First-principles data

| Formula | Case | Theory | Remark | ΔE_diss(0 K) [eV] |
|---|---|---|---|---|
| the gas-phase dissociation Sn(acac)2 → Sn(acac) + acac | acac: acetylacetonato | B2GP-PLYP-D3(BJ)//ωB97X-D3(BJ) | not checked against measurements | 3.74 |
| the gas-phase dissociation SiH2Et2 → SiH2Et + C2H5 | - | B2GP-PLYP-D3(BJ)//ωB97X-D3(BJ) | not checked against measurements | 3.56 |
| the gas-phase dissociation GaCl2(AsH3) → GaCl2 + AsH3 | - | r2SCAN-D4//ωB97X-D3(BJ) | not checked against measurements | 0.39 |
| reaction WCl₂(OH)(g) → WCl₂(g) + OH(g) | - | CCSD(T)//ωB97X-D3(BJ) | not checked against measurements; a ground state's spin is unsure | 4.81 |
| Cl atom loss from gaseous AsO₂Cl to form AsO₂ | - | r2SCAN-D4//ωB97X-D3(BJ) | not checked against measurements | 2.57 |
| gas-phase dissociation InMe(OiPr) → InMe + OiPr | - | r2SCAN-D4//ωB97X-D3(BJ) | not checked against measurements | 2.00 |
| gas-phase dissociation Hguan → (CH3)2NC(NH)NCH(CH3)2 + iPr | parent molecule: N,N'-diisopropyl-N'',N''-dimethylguanidine | PBE0-D3(BJ)//ωB97X-D3(BJ) | not checked against measurements | 3.13 |
| I atom loss from gaseous LuI₃ to form LuI₂ | - | PBE0-D3(BJ)//ωB97X-D3(BJ) | not checked against measurements | 3.76 |